Simulation summary

Formula, Space group, System, Functional, Remark, Result
gaseous Pt(MeCp)HMe2⁻, -, "doublet, rearranged, anion of: hydridodimethyl(methylcyclopentadienyl)platinum", ωB97X-D3(BJ), -, shortest Pt-C distance 2.082 Å; shortest Pt-H distance 1.615 Å
NiAl (nickel monoaluminide), Pm-3m, "randomly distributed substitutional V on Al sites, 11.8 per 100 lattice sites, i.e. 24% of the Al sublattice, ferromagnetic initialization, static lattice, directionally averaged, two-current model", PBEsol + Kubo-Greenwood, spin mixing could raise it, residual resistivity 117 μΩ cm; residual resistivity per defect concentration 9.9 μΩ cm per % of sites
clean surface of Al2O3 in the amorphous phase, -, "Si atom (bonded to N and 3 C) of intact adsorbed SiMe3(NMe2), 0.90 nm⁻² coverage", r2SCAN ΔSCF on r2SCAN+rVV10 geometries, "not checked against measurements; one small patch, and a learned potential made the glass; at best metastable, as a reacted form is lower", core-level Si 2p3/2 binding-energy shift (relative to Si bonded to N and 3 C in gaseous SiMe3(NMe2)) 1.06 eV; initial-state part of the Si 2p3/2 shift (relative to Si bonded to N and 3 C in gaseous SiMe3(NMe2)) 1.79 eV; final-state (screening) part of the Si 2p3/2 shift (relative to Si bonded to N and 3 C in gaseous SiMe3(NMe2)) -0.73 eV
amorphous In-Ga-Zn-O (In:Ga:Zn = 2:1:2), -, "Ga atom (bonded to 3 O and 1 H; to 4 O without the defect; 1.54 Å from the defect) at an O vacancy holding one H (charge -1; as H on metal; the missing O was bonded to 1 In, 1 Ga and 1 Zn; nearest metals Ga at 1.5 Å, Zn at 1.9 Å, In at 2.0 Å, Zn at 3.4 Å and Zn at 3.7 Å)", DFT (r2SCAN), "such values missed their lab check; a learned potential made the glass; it may ionize in a larger cell; metals trap two of the electrons, and in HSE06 such forms are almost never as stable as charge +1", quadrupole coupling C_Q of ⁷¹Ga -10.9 MHz; field-gradient asymmetry η 0.12
MoN (molybdenum mononitride), Pnma, "interstitial bromine diffusion, in its stable configuration Br displaces N and occupies its site, along [010], where diffusion is fastest, HBr and H2 partial pressures of 1 bar each, dilute limit assumed, compound formation neglected", r2SCAN + harmonic transition-state theory, "not checked against measurements; the defect's cell may have distorted, which slightly raises its energy; the small cell strains the interstitial, raising its energy; the small cell strains the saddle, raising its energy; the barrier along one axis is at rougher settings; one hop wasn't confirmed by a DFT saddle, so a barrier may be higher; a lower path may have been missed", log10 of the permeability in atoms/(m s) (100 °C) -163.8; log10 of the permeability in atoms/(m s) (400 °C) -83.6; log10 of the permeability in atoms/(m s) (800 °C) -46.4
"free-standing HfO2 slab (parent phase: monoclinic P21/c, orientation: (-111), cation layers: 6)", -, "2×1, bare, 2 La for Hf and 1 O vacancy per cell (87 Å²), dopants in the cation layer just beneath the outermost one", r2SCAN+rVV10, not checked against measurements, mean change on doping in the bond vectors of cation layer 1 (counted from the face near the dopants) 0.19 Å; mean change on doping in the bond vectors of cation layer 2 (counted from the face near the dopants) 0.30 Å; mean change on doping in the bond vectors of cation layer 3 (counted from the face near the dopants) 0.09 Å; mean change on doping in the bond vectors of cation layer 4 (counted from the face near the dopants) 0.03 Å; mean change on doping in the bond vectors of cation layer 5 (counted from the face near the dopants) 0.01 Å; mean change on doping in the bond vectors of cation layer 6 (counted from the face near the dopants) 0.01 Å
otherwise hydrogen-terminated Si(111) surface, -, "band of the Si-H stretch of SiH bonded to three Si (one mode per cell) at the reacting site after the step SiH2Cl2(g) → SiH2Cl* + Cl* (at two neighbouring top atoms (bare Si and bare Si)), simulation cell of 1.2 nm²", rev-vdW-DF2, the product may have lower forms, harmonic wavenumber 2103 cm-1
amorphous Ru30Al45N25 (a-Ru30Al45N25), -, formed by rapid cooling of the melt, DFT (PBEsol), "its elements have begun to separate, so it may depend on the cell's size; not fully relaxed; a learned potential made the glass", density 5.85 g/cm³
V_S–F pair near the amorphous Al2O3/1L MoS2 heterointerface, -, "1L-MoS2 side of interface 1, defect-interface separation 1.5 Å", HISS, one site in one model; not checked against measurements, binding energy (positive if bound) relative to a free F atom (charge +1 before and after) 5.47 eV; binding energy (positive if bound) relative to a free F atom (charge 0 before and after) 4.45 eV; binding energy (positive if bound) relative to a free F atom (Fermi level at the VBM of monolayer MoS2) 5.47 eV; binding energy (positive if bound) relative to a free F atom (Fermi level at mid-gap of monolayer MoS2) 4.47 eV; binding energy (positive if bound) relative to a free F atom (Fermi level at the CBM of monolayer MoS2) 3.34 eV
interstitial H near the interface of HfO2/SiO2 on Si(001), -, "1.3 Å into the amorphous SiO2 from interface 1, the upper (001) face of Si against SiO2, bonded to 1 Si at charge +1, bonded to 1 Si at charge -1, Fermi level at the VBM of Si, against H2 molecules", DFT (r2SCAN), one site in one model; its rebonding leaves an atom further out short of a bond; not checked against measurements, formation energy (charge 0) 1.05 eV
amorphous In-Ga-Zn oxide (In:Ga:Zn = 1:4:1), -, "Ga atom (bonded to 4 O at 1.83 to 1.92 Å), defect-free, quenched sample 3", DFT (r2SCAN), such values missed their lab check; a learned potential made the glass, quadrupole coupling C_Q of ⁷¹Ga 13.2 MHz; field-gradient asymmetry η 0.88
ligand redistribution SnH2(CH3)2(g) + SiH4(g) → SnH3(CH3)(g) + SiH3CH3(g), -, -, PW6B95-D3(BJ)//ωB97X-D3(BJ), not checked against measurements, "activation enthalpy at 298 K (from separated reactants, singlet path) 252.1 kJ/mol"
Ni_Mo substitutional defect at the coincidence-site interface of tetragonal-phase MoSi2(110) and Ti-terminated TiN(111), -, "one impurity atom per 0.71 nm², near-coincidence match of 4:9 surface cells, in-plane rotation 0.1°, misfit accommodated by straining TiN 0.9% and 0.6%", DFT (r2SCAN), "not checked against measurements; an idealized interface, with no sites tried inside the TiN; the conductor would break within itself first", free-surface segregation energy from a substitutional site in bulk MoSi2 (negative if bound) (solute on the MoSi2 fracture surface) -2.89 eV
amorphous indium gallium oxide with an atomic In:Ga ratio of 3:1, -, "O atom (bonded to 2 In and 1 Ga; 2.66 Å from the defect) at interstitial H (charge +1; as a hydroxyl; nearest metals Ga at 2.2 Å, In at 2.6 Å, In at 2.6 Å, In at 2.7 Å and In at 2.7 Å)", LAK on r2SCAN geometries, such values missed their lab check; a learned potential made the glass, quadrupole coupling C_Q of ¹⁷O 4.18 MHz
amorphous indium zinc oxide with an atomic In:Zn ratio of 1:2, -, "Zn atom (bonded to 4 O; 3.40 Å from the defect) at interstitial H (charge +1; as a hydroxyl; nearest metals Zn at 2.5 Å, In at 2.6 Å, Zn at 2.6 Å, Zn at 2.6 Å and In at 3.0 Å)", LAK on r2SCAN geometries, such values missed their lab check; a learned potential made the glass; includes a lasting rearrangement of the glass, quadrupole coupling C_Q of ⁶⁷Zn 19.8 MHz
monoclinic HfO2, P21/c, "Al on Hf's site next to a vacancy of O, on the O site with 3 Hf neighbours at a mean 2.08 Å, net spin 1 μB at charge 0 and 0 μB at charge -1, in a metastable form at charge -1", DFT (r2SCAN), such values missed their lab check, "relaxation energy (charge 0, from the geometry of charge -1) 1.01 eV; Huang Rhys factor (charge 0, from the geometry of charge -1) 32; effective phonon energy (charge 0, along the 0/-1 configuration coordinate) 26 meV; relaxation energy (charge -1, from the geometry of charge 0) 0.84 eV; Huang Rhys factor (charge -1, from the geometry of charge 0) 27; effective phonon energy (charge -1, along the 0/-1 configuration coordinate) 23 meV"
(101) surface of α-cristobalite SiO2 with 4.9 Q³ silanols per nm², -, "reaction O-WCl5* + NH3 → O-WCl4(NH2)* + HCl (co-reactant's ligand exchange; following O-H* + WCl6 → O-WCl5* + HCl; the grafted W is bonded to one O of the surface), simulation cell of area 1.63 nm²", RPBE//r2SCAN+rVV10, r2SCAN+rVV10 missed its lab check on barriers, activation barrier (largest rise from a minimum to a saddle) 1.20 eV; transition-state energy (relative to the separated reactants) 0.83 eV; reverse barrier (largest rise from a minimum to a saddle) 0.75 eV
(010) 180° domain wall in orthorhombic Pca21 Hf0.806Ce0.194O2, -, "tetragonal distortion pattern preserved across the wall, polar layers aligned, single random configuration of 216 sites", r2SCAN on r2SCAN+rVV10 geometries, not checked against measurements; a layer may have turned towards the monoclinic phase; the walls aren't all flat, wall energy 172 mJ/m²
gaseous Cu(nacnac)(PF3), -, "name: (N,N'-dimethyl-2,4-pentanediiminato)(trifluorophosphine)copper", G0W0@ωB97X-D3(BJ)//ωB97X-D3(BJ), not checked against measurements, "binding energy of occupied level 19 (counted from the highest, with levels of like energy grouped) 15.7 eV; binding energy of occupied level 20 (counted from the highest, with levels of like energy grouped) 15.9 eV; binding energy of occupied level 21 (counted from the highest, with levels of like energy grouped) 16.1 eV; binding energy of occupied level 22 (counted from the highest, with levels of like energy grouped) 16.3 eV; binding energy of occupied level 23 (counted from the highest, with levels of like energy grouped) 16.9 eV; binding energy of occupied level 24 (counted from the highest, with levels of like energy grouped) 17.5 eV"
amorphous In-Ga-Zn-O (In:Ga:Zn = 3:2:1), -, "Ga atom (bonded to 4 O; 2.66 Å from the defect) at interstitial H (charge -1; as a hydroxyl; nearest metals Zn at 2.4 Å, Ga at 2.4 Å, Ga at 2.5 Å, Ga at 2.7 Å and In at 2.9 Å)", LAK on r2SCAN geometries, "such values missed their lab check; a learned potential made the glass; metals trap two of the electrons, and in HSE06 such forms are almost never as stable as charge +1; includes a lasting rearrangement of the glass", quadrupole coupling C_Q of ⁷¹Ga 19.8 MHz
"CH3CHCHC* on TiSi2(131) (C54 phase, Si/Ti termination, cell with a < b < c)", -, -, r2SCAN+rVV10//rev-vdW-DF2, the same calculation in rev-vdW-DF2 missed its lab check, formation energy (against CH4(g) and H2(g)) 3.37 eV
Ca5Zr4O13 in the Ruddlesden-Popper structure, -, fully optimized at 0 GPa, DFT (LDA), not checked against measurements, energy relative to 4 perovskite CaZrO3 + 1 rock-salt CaO 277.1 meV per formula unit
Ni3Si (trinickel silicide), Pm-3m, "tantalum diffusion via vacancies, Ni-site substitutional–vacancy pair, vacancy also on the Ni site", optB86b-vdW on r2SCAN geometries, the same calculation in r2SCAN missed its lab check; an upper bound, activation energy of diffusion at a fixed vacancy concentration 0.66 eV
Ti3SiC2 (titanium silicocarbide), P6_3/mmc, "indium diffusion via vacancies, Si-site substitutional–vacancy pair, vacancy also on the Si site", PBEsol on r2SCAN geometries, the same calculation in r2SCAN missed its lab check, activation energy of diffusion at a fixed vacancy concentration 0.94 eV
Sn at the coincidence interface of Mo(110) with Si-terminated 3C-SiC(111), -, "one solute atom per 0.84 nm², matched at 6:5 surface cells, rotated by 19.5°, SiC strained by 2.3% and 0.2%", DFT (r2SCAN), "not checked against measurements; an idealized interface, with no sites tried inside the SiC; includes a transfer of charge that parted faces wouldn't have", free-surface segregation energy from a substitutional site in bulk Mo (negative if bound) (solute on the SiC fracture surface) -2.04 eV
wurtzite aluminium nitride, P6_3mc, "sulfur dopant on a nitrogen site neighboring a nitrogen vacancy defect, charge +1, spin 1/2, about C1 symmetry, nucleus: Al with 3 N at 1.87 to 1.91 Å, 3.11 Å from the atom with the most spin", PBEsol on HSE06 geometries, the isotropic part lacks core polarization, isotropic ²⁷Al hyperfine coupling a 177 MHz; axial ²⁷Al hyperfine coupling b (A∥ = a + 2b) 11.5 MHz
anatase TiO2 with 2 Nd for Ti and 1 O vacancy in 16 formula units, -, "lowest arrangement found, stress-free, space group Pm, the ideal anatase cell's axes a ≤ b, single domain at 0 K and fixed strain", DFT (LDA), "the same calculation in r2SCAN+rVV10 missed its lab check; the anatase cell is partly reconstructed; a very soft mode makes the permittivity uncertain along one axis; functionals give different space groups; the cell is polar, so this may be a frozen ferroelectric's response", mean static permittivity 55.4; static permittivity along a 107; static permittivity along b 36.5; static permittivity along c 23.0
bare p(2×2)-reconstructed Si0.5Ge0.5(100) surface with buckled dimers, -, "one impact of a neutral 35 eV Ar atom, normal incidence, impact parameter 0.80 Å to a topmost Ge and 1.81 Å to a second Ge 1.5 Å below the top, T = 0 K", r2SCAN molecular dynamics, "not checked against measurements; one trajectory, not a mean", kinetic energy of the reflected Ar 3.64 eV; share of its energy that the reflected Ar keeps 10.4 %; exit angle of the reflected Ar (from the normal) 18 degrees; scattering angle of the reflected Ar (from its incident direction) 162 degrees
ligand redistribution HfI4(g) + In(CH3)3(g) → Hf(CH3)I3(g) + In(CH3)2I(g), -, -, ωB97M-V//ωB97X-D3(BJ), not checked against measurements, "transition-state enthalpy at 298 K (relative to the separated reactants, singlet path, step 1 of 2) -20.2 kJ/mol"
CHOH(ads) on Ru(0001) at a preadsorbed TMM coverage of 2.9 nm⁻², -, "1.02 nm² cell, tmm: trimethylenemethane", r2SCAN+rVV10//rev-vdW-DF2, the same calculation in rev-vdW-DF2 missed its lab check on clean surfaces; an adsorbed state may be short-lived, "formation energy (against CH4(g), H2O(g) and H2(g)) 1.75 eV; change in adsorption energy from the clean surface (positive if weaker) 0.55 eV"
SiCl4* → SiCl3* + Cl* on Si-terminated Mo3Si(110) with 4.4 Cl nm⁻² preadsorbed, -, A = 1.35 nm², harmonic transition-state theory on optB88-vdW//rev-vdW-DF2, the same calculation in rev-vdW-DF2 missed its lab check on clean surfaces' barriers; DFT didn't follow the whole path, "log10 of the forward rate constant in s⁻¹ (200 °C) 8.9; log10 of the forward rate constant in s⁻¹ (300 °C) 9.5; log10 of the forward rate constant in s⁻¹ (400 °C) 9.8; log10 of the backward rate constant in s⁻¹ (300 °C, per site at unit coverages) -1.3"
Hf2Si2O5N2 (amorphous), -, "reaction Si-O + H2 → Si-H + H-O of one molecule with one Si-O bond, one 1.61 Å Si–O bond chosen for a low transition state, attacked Si bonded to 3 O and 1 N, leaving O bonded to 1 Si and 1 Hf at 97° to the bond", rev-vdW-DF2 on r2SCAN+rVV10 geometries, "barely checked against measurements; a learned potential made the glass; other bonds change too; probably about 0.2 eV too low, to judge by coupled cluster on molecules; the search is unsure in glasses with a metal; includes the molecule's move from another atom, where it may react more easily; the attacked bond doesn't fully break; a higher saddle may lie on the way", activation barrier (from the molecule's lowest state beside the bond) 0.65 eV